- rhombohedral Ni2FeSbO6 [R3, No. 146]: r²SCAN+U shortest Sb–O bond length 1.96 Å, shortest Fe–O bond length 1.97 Å, shortest Ni–O bond length 2.03 Å